When ThCo<sub>3</sub> [R-3m, rhombohedral] (+0.5% isotropic strain within the (0001) plane) is calculated with DFT (PBEsol), the unit-cell edge length a is 4.913 Å, the c-axis length is 24.38 Å, the volumetric mass density is 11.99 g/cc, the average nearest-neighbor distance is 2.521 Å, the shortest center-to-vertex distance in the Th coordination polyhedron is 2.834 Å and the longest center-to-vertex distance in the Th coordination polyhedron is 3.362 Å. Experiment gives unstrained ThCo3 (PuNi3 type, R-3m) a = 5.038, c = 24.64 Å.

When Pr<sub>2</sub>NiAs<sub>2</sub> [P6<sub>3</sub>/mmc, hexagonal] is calculated with DFT (PBE), the unit-cell edge length a is 4.207 Å and the c-axis length is 15.17 Å.

When GeBiSbSe4 [R3m] is calculated with DFT (LDA), the unit-cell edge length a is 3.834 Å, the c-axis length is 38.98 Å, the volumetric mass density is 7.223 g/cc, the average nearest-neighbor distance is 2.750 Å, the shortest center-to-vertex distance in the Se coordination polyhedron is 2.646 Å and the longest center-to-vertex distance in the Se coordination polyhedron is 3.001 Å.

When BaErMn<sub>4</sub>O<sub>7</sub> [P1, triclinic] is calculated with PBE+U, the unit-cell edge length a is 6.401 Å, the lattice parameter b is 6.421 Å and the c-axis length is 6.430 Å.